ThNa2F6 (P-62m); r²SCANh; calculated largest energy gap near the Fermi level 8.606 eV; calculated gap between the highest occupied and lowest unoccupied levels 8.606 eV
silicon(IV) selenide (SiSe2) (I-42d), (110) surface, 10.0 Å thick layer; PBE0@PBE; electron affinity (EA) 3.57 eV